Relaxed structures from a DFT study of an As vacancy near the interface of Al2O3 on Ga-terminated GaAs(001)

They can include metastable forms and reference structures, such as a clean host or a free molecule. Learned potentials proposed many of the starting structures, and made any amorphous part.

A periodic cell (Al56As47Ga56H2O95, charge -3), relaxed in HSE06:
256
Lattice="11.3358 0 0 0 11.3358 0 -0.0466 0.1965 31.2178" pbc="T T T"
O 1.741 4.084 0.224
Ga 8.681 8.712 0.163
Ga 2.574 8.845 0.237
Ga 8.175 2.764 0.262
Ga 5.818 5.51 0.328
Ga 0.144 11.277 0.329
Ga 5.275 0.492 0.496
Ga 2.869 2.923 0.992
As 9.823 4.307 1.387
As 1.27 7.169 1.471
As 7.081 7.279 1.484
As 4.115 10.072 1.704
As 9.908 10.072 1.743
As 1.351 1.348 1.932
As 6.977 1.482 1.876
As 4.382 4.462 1.959
Ga 8.473 5.752 2.945
Ga 11.227 2.979 3.022
Ga 5.629 8.626 3.024
Ga 2.711 5.873 3.064
Ga 11.318 8.551 3.077
Ga 8.463 0.059 3.217
Ga 2.809 0.03 3.324
Ga 5.712 2.988 3.358
As 9.857 1.574 4.525
As 1.344 4.368 4.452
As 9.869 7.138 4.451
As 4.182 7.256 4.476
As 7.016 9.978 4.544
As 4.228 1.524 4.632
As 7.147 4.455 4.592
As 1.351 9.936 4.602
Ga 5.61 5.841 5.945
Ga 11.288 5.764 5.936
Ga 8.472 8.555 5.941
Ga 5.648 0.096 6.042
Ga 11.288 0.115 5.953
Ga 8.466 2.943 6.022
Ga 2.759 2.974 5.967
Ga 2.828 8.614 6.035
As 4.207 4.393 7.337
As 9.883 10.005 7.334
As 1.385 1.512 7.364
As 7.056 1.525 7.424
As 9.893 4.36 7.379
As 1.378 7.173 7.369
As 7.02 7.231 7.389
As 4.226 10.033 7.444
Ga 5.521 2.905 8.836
Ga 11.288 2.913 8.789
Ga 2.815 5.796 8.81
Ga 8.431 5.765 8.781
Ga -0.013 8.624 8.808
Ga 8.44 11.335 8.837
Ga 2.861 0.189 8.886
Ga 5.725 8.716 8.926
As 9.882 1.478 10.173
As 1.372 4.348 10.151
As 7.02 4.344 10.174
As 4.217 7.243 10.223
As 9.864 7.186 10.164
As 1.421 10.026 10.244
As 4.355 1.414 10.351
As 6.97 10.214 10.396
Ga 2.782 2.858 11.485
Ga 8.418 8.636 11.535
Ga 8.311 2.761 11.591
Ga 5.618 5.783 11.614
Ga 11.294 5.764 11.559
Ga 11.292 0.092 11.653
Ga 2.922 8.715 11.768
As 4.092 4.341 12.911
As 9.861 4.263 12.866
As 4.508 10.251 12.935
As 1.369 7.16 13.005
As 7.01 7.245 13.028
As 9.905 9.917 13.036
As 1.401 1.513 13.051
Ga 6.939 1.405 13.153
Ga 8.451 5.687 14.218
Ga 5.346 2.829 14.314
Ga 11.233 2.93 14.398
Ga 2.708 5.646 14.376
Ga 8.35 11.201 14.406
Ga 2.936 11.406 14.385
Ga -0.008 8.555 14.463
Ga 5.539 8.678 14.5
As 6.932 4.324 15.531
As 9.824 1.402 15.746
As 4.108 7.056 15.75
As 9.804 7.023 15.774
As 1.593 9.923 15.786
As 1.318 4.276 15.941
As 4.027 1.621 16.03
As 7.092 9.897 16.113
Ga 8.157 2.777 16.869
Ga 0.182 0.143 16.957
Ga 5.667 5.75 17.05
Ga 5.73 0.32 17.194
Ga 0.094 5.95 17.25
Ga 8.236 8.024 17.338
Ga 2.761 8.276 17.371
Ga 2.317 2.659 17.589
O 6.901 1.713 17.919
O 6.66 7.157 17.934
O 0.978 7.585 17.885
H 4.968 4.795 18.124
O 1.185 1.233 18.207
O 11.081 10.402 18.425
O 8.598 3.619 18.451
O 4.199 8.33 18.657
O 4.7 11.071 18.666
O 9.536 7.989 18.813
Al 11.243 8.698 18.778
O 11.147 5.051 18.873
O 2.716 3.781 19.094
O 2.095 9.988 19.42
Al 7.462 2.416 19.497
Al 5.887 7.689 19.521
Al 1.006 11.336 19.57
Al 9.89 3.874 19.679
Al 3.749 9.636 19.784
Al 1.231 4.713 20.003
Al 5.202 0.566 20.067
O 6.275 3.746 20.099
Al 4.341 3.766 20.071
O 6.893 0.667 20.33
O 0.229 3.154 20.348
O 5.168 6.207 20.326
O 1.95 6.443 20.308
O 7.448 6.981 20.342
O 9.032 2.305 20.357
Al 8.992 7.695 20.521
O 6.089 9.277 20.501
O 4.34 2.031 20.622
O -0.014 8.522 20.584
O 8.94 4.926 20.848
Al 7.011 5.319 20.756
O 10.863 11.288 20.785
O 1.801 0.928 21.037
Al 3.576 6.576 21.023
O 8.782 9.371 21.083
O 3.759 8.373 21.195
Al 7.359 10.46 21.222
O 4.223 10.883 21.198
O 3.415 4.631 21.325
Al 9.704 1.131 21.364
Al 0.646 7.032 21.395
O 0.251 5.286 21.594
Al 10.44 9.774 21.563
Al 0.867 2.261 21.683
Al 3.374 1.055 21.772
O 9.874 7.148 22.073
O 8.552 0.235 22.246
Al 5.007 9.255 22.186
Al 9.924 5.286 22.346
O 6.727 5.239 22.528
O 10.74 1.853 22.631
O 2.11 2.837 22.819
O 3.56 6.5 22.947
O 6.467 10.315 22.857
Al 3.058 4.484 23.05
O 1.073 7.664 23.004
O 6.009 7.879 23.066
O 6.666 2.132 23.267
O 8.999 3.877 23.314
O 10.769 9.692 23.307
O 3.971 0.877 23.437
Al 5.397 6.189 23.363
Al 7.207 3.827 23.492
O 3.713 9.41 23.597
O 4.673 4.343 23.714
Al 2.678 7.901 23.747
Al 7.642 0.359 23.756
Al 10.653 7.615 23.79
Al 9.82 2.487 23.998
O 10.635 5.823 23.995
Al 7.104 8.894 24.083
O 1.487 0.718 24.253
Al 5.319 1.657 24.266
Al 0.375 10.698 24.448
Al 3.073 10.903 24.444
Al 1.53 2.611 24.591
O 2.049 4.469 24.566
O 8.232 10.205 24.582
O 8.769 7.824 24.689
O 8.752 1.41 24.838
O 11.149 3.106 24.953
O 1.75 9.738 25.02
O 5.323 6.292 25.119
O 6.405 0.516 25.2
O 6.856 4.233 25.166
Al 10.886 4.83 25.374
Al 5.052 4.46 25.481
O 2.338 7.212 25.453
O 11.025 8.174 25.545
Al 9.484 9.389 25.479
O 4.709 2.645 25.566
O 6.111 8.977 25.64
O 10.605 10.788 25.805
O 3.977 11.405 25.923
Al 2.258 5.491 26.005
Al 1.337 8.488 26.198
O 9.415 5.156 26.32
Al 7.788 1.164 26.405
O 2.022 2.312 26.357
Al 5.876 7.355 26.36
Al 5.643 10.551 26.367
Al 8.981 7.123 26.489
Al 3.691 1.728 26.601
Al 7.641 4.591 26.719
O 3.75 4.89 26.663
O 0.634 5.258 26.72
O 7.364 6.532 26.842
O 7.921 2.789 27.035
O 8.9 8.933 27.09
Al 10.534 11.089 27.534
O 4.622 7.265 27.594
O 6.692 11.506 27.597
O 2.079 9.034 27.733
O 9.082 0.7 27.785
Al 0.858 2.309 27.755
O 6.038 4.553 27.759
O 4.819 9.87 27.843
O 0.691 0.567 28.002
O 10.675 3.178 27.977
O 9.964 6.937 27.981
Al 10.417 5.197 28.071
O 4.339 1.684 28.217
Al 4.496 5.571 28.264
Al 9.017 2.661 28.413
Al 3.733 8.567 28.376
O 11.012 9.715 28.503
O 8.608 4.533 28.694
Al 9.664 8.563 28.761
Al 4.816 11.33 28.782
Al 1.415 10.364 28.914
O 1.863 2.855 29.092
O 3.016 5.418 29.108
Al 7.695 11.471 29.207
Al 6.937 4.866 29.261
O 3.007 11.312 29.279
Al 3.125 1.734 29.534
O 0.094 5.353 29.568
O 5.672 6.026 29.721
O 8.427 9.86 29.702
Al 1.709 4.591 29.779
O 8.296 1.862 29.861
O 3.497 8.521 30.047
O 6.012 11.471 30.072
H 10.799 0.984 30.397
O 9.789 7.74 30.452
O 1.176 10.163 30.694
O 6.92 4.236 30.891
O 3.939 1.985 31.044
Ga 10.865 6.271 31.142

A periodic cell (Al56As47Ga56H2O95, charge -4, net moment 1 μB), relaxed in HSE06:
256
Lattice="11.3358 0 0 0 11.3358 0 -0.0466 0.1965 31.2178" pbc="T T T"
O 1.729 4.066 0.219
Ga 8.658 8.696 0.158
Ga 2.559 8.826 0.235
Ga 8.161 2.75 0.263
Ga 5.8 5.486 0.33
Ga 0.127 11.255 0.33
Ga 5.257 0.472 0.494
Ga 2.848 2.901 0.995
As 9.807 4.288 1.378
As 1.252 7.145 1.46
As 7.062 7.257 1.478
As 9.887 10.047 1.739
As 4.096 10.05 1.698
As 1.331 1.324 1.93
As 6.96 1.455 1.865
As 4.364 4.435 1.96
Ga 8.45 5.724 2.943
Ga 11.2 2.949 3.025
Ga 5.602 8.598 3.02
Ga 2.677 5.834 3.061
Ga 11.286 8.51 3.071
Ga 8.438 0.031 3.215
Ga 2.786 11.333 3.322
Ga 5.691 2.948 3.354
As 9.825 1.547 4.518
As 1.31 4.336 4.457
As 9.843 7.097 4.452
As 4.151 7.216 4.457
As 6.991 9.945 4.536
As 4.2 1.492 4.628
As 7.128 4.411 4.577
As 1.316 9.899 4.582
Ga 11.244 0.067 5.939
Ga 5.569 5.78 5.92
Ga 8.434 8.511 5.943
Ga 5.639 0.079 6.033
Ga 2.719 2.928 5.976
Ga 8.46 2.93 6.036
Ga 11.235 5.705 5.963
Ga 2.773 8.553 6.009
As 1.301 1.485 7.35
As 4.171 4.348 7.332
As 9.844 9.963 7.327
As 7.043 1.506 7.42
As 9.861 4.317 7.438
As 1.336 7.124 7.367
As 7.003 7.127 7.354
As 4.188 9.988 7.38
Ga 2.742 0.074 8.782
Ga 8.547 0.101 8.841
Ga 5.63 3.006 8.846
Ga 2.751 5.723 8.816
Ga 5.617 8.564 8.797
Ga 11.259 8.557 8.811
Ga 11.181 2.79 8.892
Ga 8.32 5.654 8.877
As 4.176 1.489 10.131
As 7.055 9.984 10.137
As 1.313 4.291 10.175
As 9.827 7.114 10.184
As 4.163 7.181 10.198
As 1.36 9.977 10.218
As 9.691 1.577 10.385
As 7.116 4.17 10.38
Ga 5.757 0.198 11.544
Ga 5.64 5.734 11.531
Ga 11.244 0.121 11.573
Ga 2.751 2.88 11.571
Ga 8.457 8.587 11.607
Ga 11.159 5.614 11.661
Ga 2.788 8.587 11.705
As 9.649 4.039 12.775
As 4.137 4.355 12.923
As 1.294 7.086 13.001
As 7.012 7.2 13.017
As 9.93 9.957 13.037
As 4.317 10.086 12.98
As 1.357 1.509 13.054
Ga 7.039 1.51 13.095
Ga 8.542 5.655 14.179
Ga 5.551 2.956 14.317
Ga 2.929 0.176 14.409
Ga 11.199 3.033 14.363
Ga 2.721 5.652 14.371
Ga 8.466 11.392 14.38
Ga 0.007 8.569 14.459
Ga 5.657 8.675 14.502
As 6.993 4.452 15.619
As 4.138 7.097 15.715
As 9.913 1.469 15.806
As 9.829 7.047 15.769
As 1.628 9.951 15.78
As 1.341 4.298 15.946
As 4.116 1.706 15.981
As 7.172 9.992 16.048
Ga 8.179 2.81 16.871
Ga 0.233 0.175 16.978
Ga 5.685 5.833 17.079
Ga 5.754 0.349 17.156
Ga 0.12 5.974 17.239
Ga 8.268 8.086 17.321
Ga 2.795 8.292 17.348
Ga 2.36 2.677 17.588
O 6.916 1.74 17.928
O 6.679 7.249 17.945
O 1.021 7.605 17.89
O 1.239 1.247 18.24
H 4.945 4.904 18.162
O 11.118 10.422 18.438
O 8.614 3.64 18.472
O 4.731 11.073 18.641
O 4.21 8.336 18.668
O 9.58 8.012 18.814
Al 11.283 8.717 18.778
O 11.162 5.077 18.875
O 2.726 3.807 19.12
Al 7.484 2.447 19.496
Al 5.927 7.727 19.533
O 2.112 10.004 19.456
Al 1.032 11.355 19.584
Al 9.906 3.898 19.687
Al 3.764 9.644 19.784
Al 5.234 0.575 20.035
Al 1.244 4.73 19.99
Al 4.36 3.777 20.066
O 6.29 3.772 20.105
O 6.918 0.679 20.335
O 1.983 6.448 20.319
O 7.488 7.003 20.345
O 9.044 2.328 20.377
O 0.24 3.173 20.356
O 5.217 6.253 20.357
Al 9.029 7.719 20.511
O 6.116 9.295 20.518
O 4.366 2.037 20.602
O 0.014 8.537 20.592
Al 7.019 5.351 20.762
O 10.886 11.31 20.797
O 8.957 4.945 20.862
Al 3.611 6.591 21.025
O 1.824 0.945 21.061
O 8.808 9.394 21.083
O 3.776 8.391 21.209
Al 7.384 10.481 21.227
O 4.259 10.896 21.187
O 3.483 4.654 21.341
Al 9.723 1.151 21.37
Al 0.679 7.049 21.394
O 0.269 5.308 21.598
Al 10.466 9.791 21.561
Al 0.887 2.283 21.688
Al 3.413 1.059 21.753
O 9.892 7.174 22.081
Al 5.03 9.274 22.184
O 8.573 0.253 22.257
Al 9.942 5.31 22.346
O 6.743 5.26 22.539
O 10.76 1.87 22.64
O 2.115 2.878 22.825
O 6.489 10.333 22.865
O 3.579 6.517 22.958
O 1.096 7.683 23.007
Al 3.078 4.506 23.054
O 6.022 7.898 23.077
O 6.682 2.154 23.27
O 9.017 3.899 23.326
O 10.783 9.708 23.309
O 3.986 0.902 23.43
Al 5.414 6.205 23.37
Al 7.226 3.848 23.496
O 3.732 9.436 23.6
O 4.687 4.355 23.732
Al 2.701 7.923 23.743
Al 7.653 0.375 23.757
Al 10.676 7.635 23.781
Al 9.832 2.503 24.001
O 10.65 5.846 23.999
Al 7.119 8.91 24.09
O 1.501 0.741 24.255
Al 5.331 1.685 24.265
Al 0.387 10.721 24.445
Al 3.083 10.929 24.437
Al 1.541 2.638 24.588
O 2.059 4.495 24.571
O 8.242 10.225 24.595
O 8.771 7.841 24.694
O 8.763 1.426 24.841
O 11.161 3.123 24.961
O 1.761 9.76 25.016
O 5.336 6.307 25.127
O 6.411 0.534 25.198
O 6.871 4.251 25.171
Al 10.896 4.846 25.372
Al 5.068 4.476 25.496
O 2.353 7.234 25.454
O 11.035 8.191 25.539
Al 9.498 9.402 25.477
O 4.725 2.66 25.578
O 6.121 8.991 25.647
O 10.619 10.801 25.804
O 3.984 11.423 25.92
Al 2.266 5.513 26.007
Al 1.346 8.508 26.188
O 9.424 5.166 26.32
Al 7.794 1.172 26.402
O 2.03 2.328 26.356
Al 5.886 7.37 26.368
Al 5.646 10.567 26.362
Al 8.987 7.138 26.486
Al 3.697 1.743 26.602
Al 7.653 4.602 26.725
O 3.754 4.907 26.668
O 0.641 5.274 26.722
O 7.374 6.546 26.851
O 7.921 2.796 27.036
O 8.911 8.947 27.088
Al 10.535 11.097 27.533
O 6.692 0.179 27.594
O 4.628 7.277 27.599
Al 0.858 2.317 27.747
O 6.037 4.564 27.749
O 2.078 9.045 27.728
O 9.083 0.705 27.779
O 4.816 9.879 27.835
O 0.692 0.576 27.999
O 10.674 3.184 27.973
O 9.972 6.948 27.975
Al 10.423 5.207 28.064
O 4.336 1.691 28.22
Al 4.493 5.581 28.268
Al 9.017 2.664 28.413
Al 3.731 8.578 28.371
O 11.011 9.725 28.506
O 8.603 4.54 28.687
Al 9.664 8.57 28.761
Al 4.81 11.336 28.778
Al 1.412 10.368 28.914
O 1.861 2.86 29.085
O 3.013 5.423 29.111
Al 7.689 11.471 29.204
Al 6.93 4.863 29.258
O 3.002 11.313 29.272
Al 3.116 1.734 29.533
O 0.091 5.353 29.563
O 5.664 6.018 29.722
O 8.419 9.857 29.696
Al 1.705 4.591 29.778
O 8.289 1.858 29.853
O 3.489 8.52 30.04
O 6.005 11.463 30.067
H 10.781 0.958 30.393
O 9.775 7.734 30.444
O 1.171 10.154 30.69
O 6.901 4.215 30.88
O 3.925 1.97 31.044
Ga 10.847 6.26 31.139

A periodic cell (Al56As47Ga56H2O95, net moment 1 μB), relaxed in HSE06:
256
Lattice="11.3358 0 0 0 11.3358 0 -0.0466 0.1965 31.2178" pbc="T T T"
O 1.741 4.107 0.231
Ga 8.673 8.715 0.159
Ga 2.566 8.845 0.234
Ga 8.163 2.763 0.256
Ga 5.803 5.523 0.32
Ga 0.136 11.281 0.319
Ga 5.264 0.498 0.49
Ga 2.864 2.93 0.976
As 9.808 4.316 1.396
As 1.252 7.18 1.483
As 7.064 7.294 1.488
As 4.096 10.084 1.711
As 9.894 10.086 1.744
As 1.337 1.365 1.926
As 6.958 1.5 1.886
As 4.367 4.477 1.956
Ga 8.457 5.775 2.93
Ga 11.22 2.999 3.004
Ga 2.696 5.882 3.049
Ga 5.612 8.642 3.011
Ga 11.296 8.569 3.069
Ga 8.452 0.081 3.204
Ga 2.786 0.047 3.313
Ga 5.7 3.019 3.35
As 9.848 1.6 4.525
As 1.328 4.387 4.459
As 9.843 7.164 4.46
As 4.163 7.273 4.479
As 6.998 10 4.541
As 4.209 1.548 4.624
As 7.128 4.495 4.6
As 1.32 9.965 4.607
Ga 11.263 0.146 5.949
Ga 2.743 2.991 5.948
Ga 11.269 5.79 5.915
Ga 5.596 5.886 5.944
Ga 8.443 8.582 5.929
Ga 5.635 0.126 6.004
Ga 8.465 2.991 5.991
Ga 2.792 8.627 6.004
As 4.19 4.418 7.332
As 9.841 10.04 7.347
As 1.363 1.544 7.383
As 7.047 1.563 7.396
As 9.873 4.4 7.385
As 1.346 7.203 7.368
As 6.997 7.286 7.429
As 4.204 10.061 7.415
Ga 2.799 0.136 8.835
Ga 8.451 0.109 8.807
Ga 5.587 2.993 8.773
Ga 11.264 2.961 8.783
Ga 2.792 5.823 8.773
Ga 8.426 5.808 8.78
Ga 11.276 8.648 8.784
Ga 5.633 8.758 8.919
As 1.338 4.408 10.138
As 9.87 1.518 10.208
As 4.222 1.576 10.238
As 7.018 4.381 10.199
As 4.191 7.248 10.219
As 9.815 7.253 10.192
As 1.371 10.036 10.243
As 6.996 10.269 10.388
Ga 2.716 2.984 11.53
Ga 11.312 0.154 11.647
Ga 8.305 2.806 11.627
Ga 5.598 5.807 11.603
Ga 11.263 5.808 11.55
Ga 8.365 8.651 11.612
Ga 2.814 8.649 11.699
Ga 5.724 0.588 12.002
As 4.162 4.326 12.928
As 9.877 4.282 12.87
As 1.365 7.121 13.038
As 9.915 9.951 13.021
As 4.328 10.107 13.04
As 1.421 1.54 13.053
As 6.993 7.231 13.057
Ga 5.513 2.589 14.025
Ga 8.467 5.672 14.232
Ga 11.288 2.983 14.381
Ga 2.894 0.118 14.456
Ga 2.797 5.66 14.451
Ga -0.015 8.524 14.511
Ga 5.529 8.582 14.559
Ga 8.727 10.998 14.805
As 6.909 4.229 15.376
As 9.899 1.508 15.823
As 9.822 6.971 15.812
As 1.576 9.921 15.78
As 4.139 1.641 15.933
As 1.355 4.284 15.948
As 4.008 7.161 15.895
As 7.048 9.873 16.145
Ga 8.168 2.881 16.872
Ga 0.258 0.164 16.987
Ga 5.613 5.693 16.953
Ga 5.791 0.398 17.213
Ga 0.166 5.946 17.321
Ga 8.204 7.905 17.357
Ga 2.391 2.699 17.598
Ga 2.639 8.558 17.696
O 6.987 1.75 17.885
O 6.658 7.032 17.915
O 0.894 7.652 17.905
H 5.066 4.634 17.987
O 1.311 1.203 18.194
O 8.684 3.673 18.435
O 11.177 10.379 18.435
O 4.326 8.367 18.625
O 4.791 11.207 18.683
Al 11.095 8.672 18.813
O 11.246 5.047 18.914
O 9.42 7.967 18.864
O 2.822 3.864 18.998
O 2.336 9.947 19.217
Al 7.539 2.41 19.491
Al 5.8 7.556 19.5
Al 1.131 11.254 19.563
Al 10.015 3.851 19.666
Al 4.05 9.717 19.782
Al 5.209 0.763 20.102
O 6.381 3.749 20.077
Al 4.373 4.021 20.076
Al 1.368 4.726 20.124
O 4.899 6.011 20.185
O 6.918 0.732 20.313
O 9.133 2.279 20.287
O 0.334 3.146 20.349
O 1.876 6.569 20.283
O 7.326 6.881 20.38
O 6.065 9.278 20.42
Al 8.863 7.665 20.583
O -0.027 8.572 20.587
O 4.345 2.203 20.682
O 9.033 4.889 20.849
Al 7.222 5.169 20.799
O 10.897 11.256 20.777
O 1.854 0.856 21.006
Al 3.463 6.657 21.035
O 3.844 8.405 21.149
O 8.73 9.348 21.1
Al 7.322 10.477 21.196
O 4.284 10.989 21.175
Al 9.734 1.104 21.345
O 3.079 4.63 21.277
Al 0.57 7.05 21.407
O 0.29 5.277 21.64
Al 10.395 9.776 21.588
Al 0.894 2.183 21.667
Al 3.391 1.153 21.813
O 9.868 7.118 22.046
O 8.559 0.225 22.218
Al 5.022 9.238 22.239
Al 9.979 5.247 22.384
O 6.745 5.187 22.515
O 10.757 1.829 22.612
O 2.154 2.723 22.817
O 6.468 10.3 22.834
O 3.544 6.533 22.908
Al 2.979 4.456 23.034
O 1.045 7.663 23.011
O 6.038 7.851 23.038
O 6.666 2.095 23.266
O 9.01 3.841 23.305
Al 5.385 6.167 23.331
O 10.744 9.667 23.322
O 3.985 0.832 23.451
Al 7.219 3.781 23.508
O 4.627 4.361 23.623
O 3.716 9.384 23.587
Al 7.657 0.333 23.751
Al 10.643 7.605 23.825
Al 2.642 7.9 23.785
Al 9.832 2.446 23.992
O 10.625 5.81 24.016
Al 7.13 8.851 24.089
O 1.484 0.667 24.27
Al 5.33 1.599 24.278
Al 3.077 10.875 24.447
Al 0.376 10.647 24.468
Al 1.527 2.554 24.606
O 2.022 4.423 24.553
O 8.241 10.176 24.563
O 8.771 7.8 24.685
O 8.756 1.381 24.832
O 11.148 3.073 24.949
O 1.761 9.672 25.003
O 5.297 6.272 25.081
O 6.42 0.481 25.208
O 6.814 4.204 25.155
Al 5.006 4.442 25.412
Al 10.863 4.793 25.391
O 4.672 2.633 25.513
O 2.316 7.169 25.462
Al 9.479 9.371 25.499
O 11.018 8.161 25.564
O 6.107 8.948 25.623
O 10.606 10.764 25.821
O 3.985 11.382 25.925
Al 2.237 5.447 26.008
Al 1.331 8.453 26.223
O 9.388 5.128 26.324
Al 5.849 7.325 26.34
Al 7.788 1.142 26.413
O 2.016 2.285 26.367
Al 5.646 10.517 26.374
Al 8.957 7.092 26.5
Al 3.692 1.713 26.594
O 3.747 4.858 26.636
Al 7.602 4.565 26.713
O 0.618 5.221 26.725
O 7.335 6.499 26.817
O 7.915 2.773 27.03
O 8.876 8.904 27.094
Al 10.53 11.078 27.55
O 4.604 7.238 27.58
O 6.679 11.488 27.608
O 2.079 9.017 27.743
O 9.071 0.682 27.794
Al 0.852 2.294 27.769
O 6.035 4.527 27.784
O 4.823 9.84 27.85
O 0.687 0.552 28.019
O 10.666 3.16 27.985
O 9.94 6.911 27.991
Al 10.394 5.17 28.087
O 4.341 1.672 28.208
Al 4.493 5.541 28.249
Al 9.005 2.651 28.418
Al 3.734 8.54 28.387
O 11.005 9.695 28.508
O 8.607 4.512 28.718
Al 9.656 8.543 28.761
Al 4.822 11.315 28.773
Al 1.417 10.354 28.915
O 1.855 2.84 29.107
O 3.009 5.394 29.085
Al 7.687 11.461 29.213
Al 6.935 4.863 29.273
O 3.015 11.297 29.284
Al 3.129 1.722 29.526
O 0.084 5.343 29.577
O 5.667 6.028 29.721
O 8.42 9.851 29.71
Al 1.703 4.582 29.775
O 8.286 1.856 29.872
O 3.493 8.498 30.061
O 6.003 11.465 30.082
H 10.78 0.996 30.404
O 9.781 7.733 30.465
O 1.169 10.166 30.701
O 6.915 4.25 30.913
O 3.929 1.986 31.047
Ga 10.858 6.267 31.136
